Mg2GaSbN4(010) surface (Pc, no. 7) | r2SCAN | surface energy per unit area 1.42 J m⁻²
Y16Rh15Sn(211) surface (Fm-3m, no. 225) | r2SCAN | surface energy per unit area 1.38 J m⁻²
YVB4(041) surface (Pbam, no. 55) | r2SCAN | surface energy per unit area 2.53 J m⁻²
Ge4Te3S (R3m), (10-14) surface | r²SCAN+rVV10 | surface energy per unit area 0.35 J m⁻²
K3Tl(TeO3)2(10-11) surface (P-3, no. 147) | r2SCAN | surface energy per unit area 0.19 J m⁻²
Ge4Se3S(1-12) surface (P-1, no. 2) | r²SCAN+rVV10 | surface energy per unit area 0.33 J m⁻²
KZnBi (P-6m2), (0001) surface | RPBE | surface energy per unit area 0.24 J m⁻²
CaAl2Se4(011) surface (Cccm, no. 66) | r2SCAN | surface energy per unit area 0.19 J m⁻²
Te2SeO7(120) surface (Pmn21, no. 31) | r²SCAN+D4 | surface energy per unit area 0.41 J m⁻²
Mg3Hg12TiS16(100) surface (I-43m, no. 217) | r²SCAN+rVV10 | surface energy per unit area 0.41 J m⁻²
Ta2Be3(021) surface (Cmcm, no. 63) | r2SCAN | surface energy per unit area 3.00 J m⁻²
Sr2La2O5 (Cmcm), (131) surface | r²SCAN+rVV10 | surface energy per unit area 0.95 J m⁻²
Ca3Ga2O6(100) surface (P21/c, no. 14) | r2SCAN | surface energy per unit area 0.58 J m⁻²
CaPt3O6(021) surface (Cmmm, no. 65) | r²SCAN+rVV10 | surface energy per unit area 1.41 J m⁻²
Sr8Pd23NbO32(101) surface (Imm2, no. 44) | r2SCAN | surface energy per unit area 1.42 J m⁻²
NdPdSb (P63/mmc), (10-12) surface | r2SCAN | surface energy per unit area 0.89 J m⁻²
LaCuAl3(112) surface (I4mm, no. 107) | r2SCAN | surface energy per unit area 1.28 J m⁻²
Ca6Ag2Hg (Immm), (111) surface | r2SCAN | surface energy per unit area 0.60 J m⁻²
Sc5Ni4Si6 (Immm), (123) surface, no spin | PBEsol | surface energy per unit area 1.85 J m⁻²
MnAm2N3(001) surface (Immm, no. 71) | r2SCAN | surface energy per unit area 1.25 J m⁻²
Cs3HTe2(104) surface (P21/c, no. 14) | r²SCAN+rVV10 | surface energy per unit area 0.24 J m⁻²
TmAgMo2O8 (P2/c), (100) surface | r2SCAN | surface energy per unit area 0.36 J m⁻²
InGaBi2(211) surface (I-42d, no. 122) | r²SCAN+rVV10 | surface energy per unit area 0.52 J m⁻²
CsLuCdTe3(130) surface (Cmcm, no. 63) | r²SCAN+rVV10 | surface energy per unit area 0.39 J m⁻²
SnSb4Se8 (F-43m), (110) surface | r²SCAN+rVV10 | surface energy per unit area 0.26 J m⁻²
Nb6IrGa(210) surface (Pm-3, no. 200) | r2SCAN | surface energy per unit area 2.49 J m⁻²
Sc4ZrN5(010) surface (Immm, no. 71) | r2SCAN | surface energy per unit area 1.44 J m⁻²
In2AlN3(110) surface (Cmc21, no. 36) | r2SCAN | surface energy per unit area 1.77 J m⁻²
rubidium calcium tantalate (RbCa2Ta3O10) (P4/mmm, no. 123), (001) face | r2SCAN | surface energy per unit area 0.26 J m⁻²
Ti5AgSn3(0001) surface (P63/mcm, no. 193) | r²SCAN+rVV10 | surface energy per unit area 1.65 J m⁻²
Nb5W3(01-15) surface (R-3m, no. 166) | r2SCAN | surface energy per unit area 2.84 J m⁻²
Cu3GaSe4 (I-42m), (110) surface | r2SCAN | surface energy per unit area 0.47 J m⁻²